{"formula": "reaction 1/2 [RhCl(CO)2]2(g) + 1/6 SiH4(g) → Rh(s) + 1/6 SiCl2(g) + 2 CO(g) + 2/3 HCl(g)", "xc": "rev-vdW-DF2", "remark": "this method missed its lab check, putting depositions too far uphill", "electronic energy of reaction [eV]": 1.63, "reaction free energy at 200 °C with each gas at 1 bar [eV]": 0.05, "reaction free energy at 300 °C with each gas at 1 bar [eV]": -0.25, "reaction free energy at 400 °C with each gas at 1 bar [eV]": -0.55}
{"formula": "zirconium disilicide (ZrSi2)", "sg": "Cmcm", "case": "free-standing 0.42 nm diameter [001] nanowire, 3 atoms per repeat, as ZrSi2, in a competing spin state with moments of up to 0.45 μB that sum to 0.47 μB", "xc": "RPBE on rescaled r2SCAN geometries", "remark": "not checked against measurements; another spin state competes", "specific ballistic conductance G_b/A along the wire axis at T = 300 K [×10¹⁵ S/m²]": 0.998}
{"formula": "surface reaction BHOC(CH3)(CHC(CH3)(O))_ads → acac_ads + BH_ads on Ir(100)", "case": "acac: acetylacetonate", "xc": "rev-vdW-DF2", "stretched B-O bond length in the TS geometry (bond breaking) [Å]": 1.94, "ν‡ (magnitude of the imaginary frequency, fixed slab) [1/cm]": 324, "Bader charge on the adsorbate in the transition state (net) [e]": -0.35, "ZPE correction to the forward barrier [eV]": -0.06}
{"formula": "substitutional fluorine impurity (F_O) in an amorphous oxide of In and Ga in the atomic ratio 1:5", "case": "at an O site originally bonded to Ga at 1.83 Å, Ga at 1.85 Å, In at 2.13 Å", "xc": "DFT-HSE06", "remark": "a learned potential made the glass; not checked against measurements; one site in one model", "Fermi level, counted upwards from the conduction band minimum, at which the ion takes two electrons and parts into a neutral O vacancy and a distant ion (charge +1) [eV]": 0.31}
{"formula": "a single Cl adatom on bare MgO(100)", "xc": "r2SCAN+rVV10", "d_min(adatom–Mg) at the saddle point of the lowest-energy hopping path [Å]": 2.71, "adatom z coordinate at the saddle point of the easiest hop, with the clean surface's topmost atom at z = 0 [Å]": 2.30, "Bader charge in the transition state (TS) of the easiest hop [e]": -0.58, "magnitude of the adatom's Hirshfeld magnetic moment (spin only) at the easiest hop's transition state [μB]": 0.37}
{"formula": "W at the coincidence interface of Ir(111) with Si-terminated 3C-SiC(111)", "case": "one solute atom per 0.77 nm², matched at 4:3 surface cells, rotated by 30°, SiC strained by 1.9% and 1.9%", "xc": "RPBE", "remark": "the same calculation in r2SCAN missed its lab check; an idealized interface, with no sites tried inside the SiC; the conductor would break within itself first", "Rice-Wang change in work of separation per solute atom, solute on the Ir fracture surface (negative if embrittling) [eV]": -0.28}
{"formula": "(100) surface of HfF4", "case": "reaction Hf(tfac)3* + F* → Hf vacancy + HfF(tfac)3(g) (tfac = trifluoroacetylacetonate) at a top Hf atom (originally bonded to 6 F), 1.52 nm² cell", "xc": "HSE06-D3(BJ)//r2SCAN+rVV10", "remark": "not checked against measurements; a state may be metastable; crowded by its periodic images", "ΔE_des of the etch product [eV]": 3.61}
{"formula": "α-quartz SiO2(0001) surface with 9.7 F atoms/nm²", "case": "etch step (*O)2SiF2 + HF(g) + H2O(g) → (*O)SiF3 + *OH + H2O(g) (HF breaking the Si-O back bond, with H2O as the proton's relay), 1.44 nm² cell", "xc": "HSE06-D3(BJ)//r2SCAN+rVV10", "remark": "not checked against measurements; a state may be no true minimum", "energy of the separated products relative to the separated reactants [eV]": 0.10}
{"formula": "reaction Ru(Cp)* + H* → Ru* + CpH* on Al/Ru-terminated RuAl(110)", "xc": "RPBE//rev-vdW-DF2", "remark": "this method puts whole depositions too far uphill", "reaction energy for separately adsorbed reactants and products [eV]": 1.56}
{"formula": "hydroxylated bixbyite In2O3(111) with 3.4 bridging OH/nm²", "case": "reaction O-H* + Zr(NMe2)4 → O-Zr(NMe2)3* + HNMe2 (first ligand exchange), 1.78 nm² cell", "xc": "r2SCAN+rVV10", "zero-point vibrational contribution to the activation energy out of the adsorbed precursor state [eV]": -0.08, "ZPE(TS) − ZPE(separated reactants) [eV]": -0.06, "ZPE shift of the initial-state adsorption energy (before reaction) [eV]": 0.03, "ZPE correction to the reaction energy, separated reactants → separated products [eV]": 0.06}
{"formula": "the aqueous cleavage of the Zn-S bond of Zn(OH)(H2O)2-SH (a cluster model of ZnS) by HCl", "case": "3 further explicit waters, etchant at 1 mol/L, its parts already together, a path on which the metal first binds the new group", "xc": "PBE0-D3(BJ)/SMD//B3LYP-D4", "remark": "this method missed its lab check; the metal has fewer neighbors than in many solids, so may react far more easily than its film; the metal may hold too few waters; ωB97M-V's barriers on metals are below measured ones", "Gibbs free energy of activation ΔG‡ at 25 °C for the greatest climb from the reactants or any previously reached minimum [kJ/mol]": 64.7, "log₁₀(k_TST/s⁻¹) per bond (25 °C, [preassociated etchant] = 1 M)": 1.5}
{"formula": "CH2NH2* → CH2NH* + H* step on Al-terminated D0₂₃-ZrAl3(110)", "xc": "r2SCAN+rVV10//rev-vdW-DF2", "remark": "not checked against measurements", "reaction energy for separately adsorbed reactants and products [eV]": 0.34}
{"formula": "bare β-Si3N4(0001)", "case": "C atom (bonded to O and 2 Co, and to N of the surface) of intact adsorbed dicobalt hexacarbonyl tert-butylacetylene, coverage 0.67 per nm²", "xc": "r2SCAN on r2SCAN+rVV10 geometries", "remark": "the surface is metastable, as it has a lower form; partly dissociated, with a bond stretched by over 18%; at best metastable, as a reacted form is lower; a bond of the surface opens; less sure, as electrons probably drifted into a level that the hole pulls down", "Bader atomic charge q(C) in the core-hole final state, hole charge counted [e]": -0.01, "adsorbate Bader electron gain in the core-hole state (overstates charge transfer)": 0.91}
{"formula": "tungsten monocarbide (WC)", "sg": "P-6m2", "case": "free-standing 1.28 nm thick (0001) film, 9 atomic layers, both faces W-terminated, with 6.8 O atoms/nm² adsorbed in an ordered layer on the top face, 300 K, current along [11-20]", "xc": "RPBE on rescaled r2SCAN geometries", "remark": "not checked against measurements", "ballistic conductance per width G/W at -0.2 eV relative to the Fermi level [G₀/nm]": 6.11, "ballistic conductance per width G/W at -0.1 eV relative to the Fermi level [G₀/nm]": 6.15, "ballistic conductance per width G/W at +0.1 eV relative to the Fermi level [G₀/nm]": 5.39, "ballistic conductance per width G/W at +0.2 eV relative to the Fermi level [G₀/nm]": 5.23}
{"formula": "hydroxylated monoclinic HfO2(-111), with 2.3 terminal OH and 2.3 bridging OH per nm²", "case": "F atom (bonded to Hf of the surface) of intact adsorbed SF4, coverage 0.76 per nm²", "xc": "PBEsol ΔSCF on r2SCAN+rVV10 geometries", "remark": "not checked against measurements; partly dissociated, with a bond stretched by over 18%; at best metastable, as a reacted form is lower", "shift in fluorine 1s binding energy from that of fluorine bonded to sulfur at a distance of 1.66 Å in SF4 vapour [eV]": -3.35}
{"formula": "ordered Hf0.5Zr0.5O2", "sg": "Pc", "case": "C–La complex (CO–LaHf), polar orthorhombic phase, Hf and Zr in alternate (001) planes, charge -1, on the O site with 2 Hf at 2.12 to 2.24 Å and 2 Zr at 2.15 to 2.26 Å, atom: Hf with 6 O at 2.02 to 2.26 Å and 1 C at 2.13 Å, 2.1 Å from the defect", "xc": "DFT-r2SCAN", "ground-state partial charge on hafnium from Bader analysis [e]": 2.50, "change in Hf Bader charge relative to the perfect crystal [e]": -0.16}
{"formula": "amorphous oxide of Ga and Zn in the atomic ratio 2:1", "case": "O atom (neighbours Ga at 1.85 Å (which has 4 O), Ga at 1.85 Å (4 O), Zn at 2.02 Å (4 O)), defect-free, quenched sample 4, 1 eV broadening, energy scale calibrated to ZnO's measured peak", "xc": "LAK with a full core hole on r2SCAN geometries", "remark": "such values missed their lab check; a learned potential made the glass", "onset energy of the oxygen K-edge NEXAFS spectrum at the 0.25 Mb level [eV]": 532.27, "centroid energy of the O K-edge absorption spectrum between 528 and 548 eV [eV]": 538.79, "E_peak (O K-edge XAS, peak 1 of 3) [eV]": 534.2, "O K-edge photoabsorption peak location (no. 2 of 3) [eV]": 538.3, "hν at O K-edge XAS peak 3 of 3 [eV]": 546.3}
{"formula": "gallium monoarsenide (GaAs)", "case": "Ga–O complex (GaAs–OAs), charge 0, spin 1/2, about C1 symmetry, nucleus: As with 4 Ga at 2.46 to 2.52 Å, 3.77 Å from the atom with the most spin", "xc": "r2SCAN on HSE06 geometries", "C_Q(⁷⁵As) [MHz]": 31.3, "net unpaired spin inside the atomic Voronoi polyhedron [electrons]": 0.075}
{"formula": "hydrogenated amorphous silicon carbide (a-SiC:H, 42 at.% H, Si40C44H60 cell)", "case": "reaction Si-Si + H2S → Si-SH + H-Si of one molecule with one Si-Si bond, at one 2.21 Å bond picked for a low transition state, with the attacked Si bonded to 1 H, 2 C and 1 Si, and the leaving Si to 3 C and 1 Si at angles of 88°, 100° and 115° to the bond", "xc": "r2SCAN on r2SCAN+rVV10 geometries", "remark": "barely checked against measurements; the glass is a bond-switching model; other bonds change too; probably about 0.2 eV too low, to judge by coupled cluster on molecules; the attacked bond doesn't fully break", "E_TS (vs. free gas + empty glass) [eV]": 1.48, "transition-state energy above the molecule's lowest state beside the bond [eV]": 1.09}
{"formula": "initially unpassivated ruthenium (10-10) surface with fluorine adsorbed to an areal density of 26.2 atoms/nm²", "case": "reaction HF(g) → F(surface) + 1/2 H2(g), 0.92 nm² cell", "xc": "RPBE//r2SCAN+rVV10", "remark": "r2SCAN+rVV10 missed its lab check; a rebuilt layer, which a real surface needn't reach; its electronic state is in doubt; r2SCAN+rVV10's magnetism here may be an artefact", "average reaction energy from zero to this coverage [eV]": 0.57}
{"formula": "hafnium(IV) carbide (HfC)", "sg": "Fm-3m", "case": "Ni interstitial (Ni_i)", "xc": "DFT-r2SCAN", "remark": "not checked against measurements", "Ni defect formation energy (reference: elemental bulk Ni) [eV]": 4.96}
{"formula": "amorphous In-Ga-Zn oxide (In:Ga:Zn = 10:1:1)", "case": "In atom (bonded to 6 O; 2.84 Å from the defect) at interstitial H (charge +1; as a hydroxyl; nearest metals In at 2.4 Å, In at 2.6 Å, In at 2.7 Å, In at 2.8 Å and In at 3.1 Å)", "xc": "LAK on r2SCAN geometries", "remark": "such values missed their lab check, which had only other elements; a learned potential made the glass", "C_Q(¹¹⁵In) [MHz]": 164}
{"formula": "rhodium monosilicide (RhSi)", "sg": "Pnma", "case": "added Sn atom, having taken the site of one Si, which it pushed off", "xc": "DFT-r2SCAN", "Sn Bader charge [e]": 0.76, "magnetic moment on the Sn atom [μB]": 0, "V_rel [Å3]": 24.3, "minimum Sn-Rh distance [Å]": 2.56, "minimum Sn-Si distance [Å]": 2.78}
{"formula": "isolated Au atom adsorbed at the B-type ledge of Pd(111) (triangular microfacet geometry)", "xc": "transition-state theory on PBEsol", "remark": "the same calculation in r2SCAN+rVV10 missed its lab check on barriers; the program warned about an electronic state", "per-path rate constant for hopping along the foot of the step at 25 °C [s⁻¹]": 2900, "per-path rate constant for hopping along the foot of the step at 100 °C [s⁻¹]": 170000, "per-path rate constant for hopping along the foot of the step at 250 °C [s⁻¹]": 1.7e+07, "per-path rate constant for hopping along the foot of the step at 400 °C [s⁻¹]": 2.1e+08}
{"formula": "amorphous In-Ga-Zn oxide (In:Ga:Zn = 2:1:3)", "case": "Zn atom (bonded to 4 O at 1.99 to 2.06 Å), defect-free, quenched sample 5", "xc": "DFT-r2SCAN", "remark": "such values missed their lab check; a learned potential made the glass", "⁶⁷Zn quadrupole coupling C_Q (eQV_zz/h) [MHz]": 5.2, "η_Q": 0.70}
{"formula": "amorphous In-Ga-Zn-O (In:Ga:Zn = 3:1:1)", "case": "O atom (bonded to 4 In; 3.07 Å from the defect) at an O vacancy holding one H (charge +1; as H on metal; the missing O was bonded to 2 In, 1 Ga and 1 Zn; nearest metals Ga at 1.8 Å, Zn at 2.3 Å, In at 2.6 Å, In at 2.9 Å and In at 3.1 Å)", "xc": "LAK on r2SCAN geometries", "remark": "such values missed their lab check; a learned potential made the glass", "¹⁷O NMR quadrupolar coupling parameter C_Q [MHz]": 2.27}
{"formula": "dicopper oxide (Cu2O)", "sg": "Pn-3m", "case": "Zn–Zn complex (ZnCu–ZnCu), in its lowest form at each charge", "xc": "HSEsol", "remark": "the pair may not be bound; not checked against measurements", "relaxation volume ΔV_rel of the +2 charge state, Fermi energy at the valence band edge [Å3]": 3.9, "defect relaxation volume in charge state +2 at E_F = E_CBM [Å3]": 11.3, "(dE_f/dε_∥)_min over orientations, (001) biaxial strain, tension positive, q = +2, E_F = E_VBM [meV/%]": -19, "upper bound over defect orientations of the formation energy change per unit tensile biaxial strain in the (001) plane, charge +2, Fermi level at VBM [meV/%]": -3, "minimum ∂E_form/∂ε over orientations, uniaxial tension along [110] with lateral relaxation, charge state +2, Fermi level at E_v [meV/%]": -13, "maximum strain derivative of the defect formation energy over orientations, uniaxial tension along [110], charge state +2, Fermi level at the VBM [meV/%]": 1}
{"formula": "2H-MoTe2", "sg": "P63/mmc", "case": "Mg on Mo's site", "xc": "DFT-HSE06", "remark": "this charge state isn't settled", "d_NN(Mg–Te) at q = -3 [Å]": 2.80, "off-center distance of the Mg dopant, charge state -3 [Å]": 0.09}
{"formula": "single Sn adatom at a close-packed step of V(110)", "xc": "transition-state theory on r2SCAN+rVV10 with PBEsol's prefactor", "remark": "this method missed its lab check on barriers; the search for paths was incomplete", "hop frequency per pathway for crossing the descending step at 25 °C [s⁻¹]": 4e-05, "hop frequency per pathway for crossing the descending step at 100 °C [s⁻¹]": 0.094, "hop frequency per pathway for crossing the descending step at 250 °C [s⁻¹]": 650, "hop frequency per pathway for crossing the descending step at 400 °C [s⁻¹]": 88000}
{"formula": "gallia (Ga2O3)", "sg": "R-3c", "case": "corundum-type structure, in tension along [10-10], other stresses relaxed", "xc": "DFT-r2SCAN", "transverse strain along [-12-10] at 1% tensile strain [%]": -0.4, "transverse strain along [-12-10] at 2.5% tensile strain [%]": -1.0, "transverse strain along [-12-10] at 5% tensile strain [%]": -2.1, "transverse strain along [-12-10] at 7.5% tensile strain [%]": -3.3, "transverse strain along [-12-10] at 8.8% tensile strain [%]": -3.9, "transverse strain along [-12-10] at 10% tensile strain [%]": -4.6}
{"formula": "bare InP(110)", "case": "reaction H2O → OH* + H* (dissociative adsorption), 1.47 nm² cell", "xc": "r2SCAN+rVV10", "length of the newly formed H-P bond in the product [Å]": 1.42, "length of the newly formed O-In bond in the product [Å]": 2.19}
{"formula": "gas-phase ligand-exchange reaction Ni(CH3)Cl + Al(CH3)3 → Ni(CH3)2 + Al(CH3)2Cl", "xc": "ωB97M-V//ωB97X-D3(BJ)", "Eckart tunneling coefficient of the highest-lying transition state at 100 °C": 1, "Eckart tunneling coefficient of the highest-lying transition state at 200 °C": 1, "Eckart tunneling coefficient of the highest-lying transition state at 300 °C": 1, "Eckart tunneling coefficient of the highest-lying transition state at 400 °C": 1}